Computed values

| crystal | case | functional | remark | result |
|---|---|---|---|---|
| bare Cu(111) slab | one impact of a neutral 35 eV Ar atom, incident along the normal, on a line that passes 0.71 Å from Cu at the top and 1.90 Å from Cu at the top, slab at 0 K, at the moment of the greatest force on the projectile | r2SCAN molecular dynamics | one trajectory, not a mean | force acting on the projectile 69.6 eV/Å; instantaneous distance of the projectile from the nearest copper atom 1.38 angstrom; projectile depth coordinate measured from the host's highest atom (positive into the solid) -0.98 angstrom; kinetic energy (KE) of the impinging particle 10.58 eV |
| bare Pt(111) slab | one impact of a neutral 6.8 eV Xe atom, incident at 30° from the normal, on a line that passes 0.41 Å from Pt at the top and 0.81 Å from Pt 2.3 Å below the top, slab at 0 K, at the moment of the greatest force on the projectile | r2SCAN molecular dynamics | one trajectory, not a mean | force acting on the projectile 18.1 eV/Å; instantaneous distance of the projectile from the nearest platinum atom 2.06 angstrom; projectile depth coordinate measured from the host's highest atom (positive into the solid) -1.87 angstrom; kinetic energy (KE) of the impinging particle 1.20 eV |
| F-terminated Si(100)-(2×1) (one F per dimer atom) | one impact of a neutral 15 eV Ar atom, incident along the normal, aimed at a point 0.1 Å from the highest atom, which is F, on a line that passes 0.11 Å from F 1.5 Å above the top and 0.60 Å from Si at the top, slab at 0 K, at the moment of the greatest force on the projectile | r2SCAN molecular dynamics | one trajectory, not a mean | force acting on the projectile 21.0 eV/Å; instantaneous distance of the projectile from the nearest fluorine atom 1.66 angstrom; projectile depth coordinate measured from the host's highest atom (positive into the solid) -2.96 angstrom |
| bare W(100) | one impact of a neutral 8 eV He atom, incident along the normal, on a line that passes 0.81 Å from W at the top and 1.67 Å from W 1.5 Å below the top, slab at 0 K, at the moment of the greatest force on the projectile | r2SCAN molecular dynamics | one trajectory, not a mean | force acting on the projectile 24.2 eV/Å; instantaneous distance of the projectile from the nearest tungsten atom 1.32 angstrom; projectile depth coordinate measured from the host's highest atom (positive into the solid) -0.94 angstrom; kinetic energy (KE) of the impinging particle 2.22 eV |